Computed values

Calculations on the (100) surface of Ba2PbF6 (Immm) (6.4 Å film) with r²SCAN yield an E_surf of 0.46 J/m^2.
Calculations on a (001)-oriented surface of NbAu2 (I4/mmm) (18.1 Å thick) with HSE06 (remark: doubtful: it includes the strain energy of another functional's geometry) yield an E_surf of 1.10 J/m^2.
With LDA, we obtain for the (010) surface of Pt2B (Pnnm) (13.9 Å film) (remark: doubtful: it includes the strain energy of another functional's geometry) an E_surf of 2.45 J/m^2.
With r²SCAN, we obtain for a (100)-oriented surface of Au7CuAl2 (I4/mmm) (8.3 Å thick) an E_surf of 0.95 J/m^2.
Calculations on a (001)-oriented surface of TiVSn (I4/mmm) (14.3 Å thick) with HSE12s (remark: doubtful: it includes the strain energy of another functional's geometry) yield an E_surf of 0.98 J/m^2.
With PBEsol, we obtain for a (100)-oriented surface of TaNb3C2 (Pmn21) (4.6 Å thick) an E_surf of 3.36 J/m^2.
With vdW-DF3-opt2, we obtain for a (100)-oriented surface of Ca2Pt2Pd2P3 (I-4m2) (8.2 Å thick) (remark: doubtful: it includes the strain energy of another functional's geometry) an E_surf of 1.44 J/m^2.
With r²SCAN, we obtain for a (110)-oriented surface of TaIrZn2 (F-43m) (13.1 Å thick) (remark: doubtful: the cells may differ in a second way, such as a distortion that only some of them made, so their differences needn't come from the stated change) an E_surf of 2.02 J/m^2.
With HSE06, we obtain for a (100)-oriented surface of chromium diphosphide (C2/m) (14.1 Å thick) (remark: doubtful: it includes the strain energy of another functional's geometry) an E_surf of 1.74 J/m^2.
Calculations on a (11-20)-oriented surface of La2RuAlO6 (R-3) (11.1 Å thick) with SevenNet-0 (machine-learned potential) yield an E_surf of 0.96 J/m^2.
Calculations on a (100)-oriented surface of MoRuAl4 (Cmmm) (9.0 Å thick) with PBEsol yield an E_surf of 1.77 J/m^2.
Calculations on the (11-20) surface of MnRh3Ga2 (P-3m1) (6.3 Å film) with SevenNet-0 (machine-learned potential) yield an E_surf of 1.59 J/m^2.